First-principles data

- Ta2Sn3S6Se4 (P3m1), at 0.5 GPa: r²SCAN+rVV10 ΔV/V_0 -1.532 %
- Cu2HgSiS4 (I-42m), at 6 GPa: HSE06 ΔV/V_0 -6.564 %
- Bi2Si3O9 (P63/m), at 8 GPa: r2SCAN ΔV/V_0 -8.956 %
- Sc2GeO4 (R-3m), at 6 GPa: r2SCAN ΔV/V_0 -8.311 %
- V2Co4PtGeSi4 (I4mm), at 10 GPa: r2SCAN ΔV/V_0 -4.032 %
- Ni5Co2Sn (I4/mmm), at 5 GPa: PBEsol ΔV/V_0 -2.290 %
- C20H20F6O4PS12 (P-1), at 1 GPa: r²SCAN+D3(BJ) ΔV/V_0 -5.878 %
- ZnAu2Ga (P63/mmc), at 5 GPa: r2SCAN ΔV/V_0 -3.792 %
- Al6Si5 (R-3c), at 20 GPa: HSE06 ΔV/V_0 -15.78 %
- Pd9Ni2Au (P4/mmm), at 9 GPa: PBEsol ΔV/V_0 -3.942 %
- NbCo3NiAg (R3m), at 4 GPa: r2SCAN ΔV/V_0 -1.987 %
- TiRe2S4Se2 (P3m1), at 2 GPa: r²SCAN+D3(BJ) ΔV/V_0 -4.142 %
- Ga5Al3Se5S3 (P3m1), at 3 GPa: r²SCAN+D3(BJ) ΔV/V_0 -7.110 %
- Li2SrGeSe4 (I-42m), at 1 GPa: HSE06 ΔV/V_0 -2.610 %
- LuAgMo2O8 (P-3m1), at 5 GPa: HSE06 ΔV/V_0 -8.182 %
- AsCl3 (R-3), at 6 GPa: HSE06+D3 ΔV/V_0 -34.75 %